Calculated properties

crystal  space group  functional  magnetic moment [μB per atom]
YFeB  P4/nmm, no. 129  rev-vdW-DF2  0.25
Zr2Mn3Ge4  Fmmm  r2SCAN-L  0.59